## CaZn4 (#139)
PET-MAD-S 1.6 (machine-learned potential) results
remark: doubtful: it relaxed to a cell whose proportions differ from the given one's by over 8%; without LO-TO splitting
highest optical phonon frequency at Γ: 204 1/cm

## Hf2ZrRh6Ga3 (Immm)
PET-MAD-S 1.6 (machine-learned potential) results
volume: 15 A^3/atom